Computed values

compound	case	method	remark	result
a-SiO2 (free OH termination) + 5.5 HF(ads)/nm² in a rearranged geometry	1.45 nm² cell	r2SCAN+rVV10	a rebuilt layer, which a real surface needn't reach; from a provisional projection; one patch of a glass that a learned potential made	initial-state average ICOHP of the back bonds to Si left unbroken, for surface O that gains 1 added H neighbours -8.36 eV; avg. ICOHP (O–Si back bonds, intact), after modification, surface O bound to 1 added H -9.25 eV
HCl-covered Si(111):H (one H atop each top-layer Si atom, 0.9 adsorbed HCl per nm²)	1.15 nm² cell	r2SCAN+rVV10	a rebuilt layer, which a real surface needn't reach; from a provisional projection	initial mean ICOHP of intact Si–Si backbonds, surface Si later bonded to 1 added Cl -5.55 eV; mean ICOHP of the intact Si–Si back bonds after modification, for surface Si bonded to 1 added Cl -5.58 eV
(0001) surface of β-Si3N4 carrying 6.0 fluorine atoms and 6.0 NH groups per nm², following HF adsorption to a coverage of 1.3 nm⁻²	1.50 nm² cell	r2SCAN+rVV10	a rebuilt layer, which a real surface needn't reach; from a provisional projection	initial-state average ICOHP of the back bonds to Si left unbroken, for surface N that gains 1 added H neighbours -8.19 eV; avg. ICOHP (N–Si back bonds, intact), after modification, surface N bound to 1 added H -8.73 eV